Relaxed structures from a DFT study of rock-salt MgO with 4 Be for Mg in 16 formula units; one quasi-random cell, (001) film at +1% biaxial strain

They can include metastable forms, forms that only their symmetry keeps from distorting, and reference structures, such as a clean host or a free molecule. Many lattices were held, and may come from another functional. Learned potentials proposed many of the starting structures, and made any amorphous part.

A crystal, started in the rock salt structure (4 Be, 12 Mg and 16 O atoms), loosely relaxed in PBEsol while clamped as a (001) film:
32
Lattice="4.1954 4.1993 4.0632 4.3288 4.3136 -4.2631 -4.0903 4.2085 -4.1691" pbc="T T T"
Be 0.722 6.925 -6.813
O 2.307 10.428 -6.381
O 0.278 8.312 -6.268
Mg -1.862 6.328 -4.27
Mg 4.368 8.423 -4.325
Mg 2.296 10.55 -4.327
Mg 2.169 6.277 -4.214
Mg 0.259 8.337 -4.196
O 4.451 10.544 -4.201
O 0.121 6.298 -4.069
O -2.121 4.225 -4.035
O 2.318 8.443 -4.017
Be 2.762 8.904 -2.564
Be -1.777 4.538 -2.443
O 6.339 10.528 -2.307
Mg 2.326 4.079 -2.216
O 2.208 6.08 -2.151
Mg 4.26 6.194 -2.215
O 4.199 8.302 -2.229
Mg 6.353 8.459 -2.195
O 2.198 10.382 -2.231
O -0.219 4.154 -2.112
Mg 0.184 6.335 -2.058
Be 0.561 8.755 -0.546
Mg 2.212 6.215 -0.17
Mg 4.256 8.427 -0.196
O 6.248 8.355 -0.165
O 0.042 1.892 -0.067
O 2.113 4.105 -0.058
O 4.242 6.245 -0.109
Mg 4.131 6.281 1.916
O 4.126 4.182 2.173

A crystal, started in the rock salt structure (4 Be, 12 Mg and 16 O atoms), loosely relaxed in PBEsol while clamped as a (001) film:
32
Lattice="4.3128 4.2051 4.0608 4.2114 4.3078 -4.2607 -4.2077 4.2028 -4.1667" pbc="T T T"
Be 0.392 8.033 -7.853
O -2.018 6.402 -6.313
O 2.199 8.532 -4.598
Mg 0.139 8.455 -4.471
O -0.102 6.329 -4.431
Mg 2.213 6.394 -4.277
O 1.994 4.362 -4.234
Mg 4.271 8.647 -4.243
O 0.219 8.416 -2.385
O 4.181 4.401 -2.327
Mg 4.318 6.441 -2.288
O -0.092 4.276 -2.18
Mg 2.172 4.284 -2.224
Mg -0.068 6.35 -2.232
O 2.078 6.531 -2.204
O 4.291 8.679 -2.227
O -1.883 2.247 -2.102
Be 3.774 10.131 -1.91
Be -1.609 3.801 -1.786
Be 1.626 8.038 -1.799
O 1.957 8.375 -0.261
O 4.314 6.393 -0.194
Mg 6.426 6.447 -0.225
Mg 4.288 8.436 -0.176
O 0.041 2.309 -0.053
O 2.167 4.322 -0.133
Mg 2.256 6.305 -0.069
O 0.116 6.462 -0.093
Mg 2.02 2.168 -0.012
O 2.162 2.311 1.981
Mg 2.235 4.328 2.033
Mg 4.47 6.236 1.955

A crystal, started in the rock salt structure (4 Be, 12 Mg and 16 O atoms), loosely relaxed in PBEsol while clamped as a (001) film:
32
Lattice="4.293 4.2772 4.068 4.2312 4.2357 -4.268 -4.188 4.1307 -4.174" pbc="T T T"
Be 0.495 6.901 -6.797
O 1.937 6.332 -6.384
O 0.041 8.275 -6.266
O 2.116 10.337 -6.305
Be 2.41 8.761 -5.926
O 2.168 8.443 -4.372
O 4.223 6.153 -4.305
O 1.886 4.165 -4.199
Mg 2.02 6.264 -4.205
Mg 0.07 8.336 -4.191
Mg 4.229 8.457 -4.202
O 4.32 10.599 -4.187
Mg -0.096 4.217 -4.143
O -0.036 6.296 -4.046
Mg 2.189 4.121 -2.165
O 2.104 6.125 -2.158
Mg 4.168 6.206 -2.188
O 4.097 8.34 -2.199
Mg 6.233 8.52 -2.157
Mg -0.176 2.131 -2.117
O -0.262 4.189 -2.032
Mg 0.078 6.379 -2.043
Be 2.642 8.946 -1.97
Be 0.495 8.796 -0.621
O 2.09 8.508 -0.469
Mg 2.157 6.326 -0.177
O 4.181 6.33 -0.071
Mg 2.142 2.166 0.033
O 2.047 4.176 -0.002
Mg 6.344 6.441 -0.044
O 6.281 6.306 1.971
O 4.074 4.311 2.132

A crystal, started in the rock salt structure (4 Be, 12 Mg and 16 O atoms), relaxed in PBEsol while clamped as a (001) film:
32
Lattice="4.2145 4.2031 4.0662 4.3097 4.3098 -4.2661 -4.1095 4.2048 -4.1721" pbc="T T T"
O 0.307 8.483 -6.511
O -1.813 6.373 -6.319
Be 1.835 8.009 -6.127
O 2.204 8.464 -4.647
O 0.086 6.289 -4.402
Mg 2.28 10.495 -4.399
Mg 2.334 6.404 -4.271
Mg 0.172 8.455 -4.307
O 2.47 4.29 -4.186
Be 4.104 12.208 -3.933
Mg 4.374 6.482 -2.277
O 0.278 8.432 -2.295
O 0.248 4.27 -2.194
Mg 0.012 6.282 -2.223
O 2.181 6.53 -2.205
O 4.437 8.646 -2.227
O -1.943 2.209 -2.103
Mg 0.144 2.16 -2.087
Mg 2.23 4.261 -2.123
Be 3.849 10.056 -1.87
Be 1.716 8.059 -1.763
O 2.215 8.403 -0.324
O 4.335 6.366 -0.174
Mg 0.042 4.286 -0.093
O 2.231 4.318 -0.099
O 0.067 6.401 -0.145
Mg 4.27 8.394 -0.117
Mg 2.024 2.041 0.004
O 0.048 2.278 -0.037
Mg 2.179 6.364 -0.045
O 2.121 2.271 1.994
Mg 2.215 4.292 2.01
